Simulation summary

crystal & space group & case & method & remark & result \\
\hline
MnZrO2Br2 & Pmm2 & - & rev-vdW-DF2 & - & magnetic moment per atom 0.00 μ_B/atom \\
SnSSe & - & free-standing 2D crystal & DFT-PBEsol & - & E_form -0.36 eV atom⁻¹ \\
CdZrO3 & R3c & +1% biaxial strain in the (10-10) plane & DFT-PBEsol & - & calculated minimum vertical band gap 2.519 eV \\
Heusler MnNi2Ge & Fm-3m & -3% uniaxial strain along [001] & DFT-PBEsol & - & cell volume per atom 11.7 A^3/atom \\
CuGaCl4 & Cmmm & at 8 GPa & PBEsol+D3 & - & average electron effective mass 0.32 m_0 \\
Cd3HgSTe3 & P3m1 & - & MS2 & doubtful: so small a gap may close between the k-points & calculated E_g 0.09 eV \\
GeHf5N8 & Pm & - & PET-OMAD-S+D3(BJ) (machine-learned potential) & - & cell volume per atom 14.8 A^3/atom \\
Cu2ZnGeSe4 & I-4 & - & PET-OMat-S+D3(BJ) (machine-learned potential) & - & polycrystalline shear modulus in the Voigt-Reuss-Hill approximation 27.19 GPa; modulus of elasticity (Hill average) 71.77 GPa; c11 88.51 GPa; c12 56.07 GPa; c13 55.49 GPa; c33 86.76 GPa \\
Sn2BiTaO6 & R-3 & on the lattice of Pb2BiTaO6 & DFT-PBEsol & - & average electron effective mass 1.22 m_0 \\
anatase TiO2 & I4_1/amd & +4.5% shear strain between [100] and [001] & PET-OMat-S (machine-learned potential) & - & softest optical mode frequency at q = 0 (negative if unstable) 101.0 cm-1 \\
Nb3V3S8 & Pm & - & MACE-MPA-0 (machine-learned potential) & - & cell volume per atom 18.3 A^3/atom \\
ZnCuMn4O8 & F-43m & - & DFT-PBEsol & - & mean density of states in a window of roughly ±0.4 eV centred on E_F 0.468 states/eV per atom; spin polarization ratio near the Fermi energy -86.50 %; maximum atom-resolved spin moment 2.154 Bohr magnetons \\